Computed values

Within r²SCAN, tetragonal AgSn2TeSe2 (I4/mmm, #139) is found to have a V/N of 26.4 Å3/atom.